Computed values

When Ni5Na4O10 in P-1 is calculated with r²SCAN+U (remark: the magnetic order is undecided), the largest site-resolved magnetic moment is 1.66 Bohr magnetons, the net magnetization is 0.00 T and the energetic preference for ferromagnetism over the lowest-lying alternative ordering is -4 meV per magnetic atom.

When the (110) surface of Th2RuSi3 in Imm2 is calculated with DFT-r2SCAN, the γ_surf is 1.4 J/m2.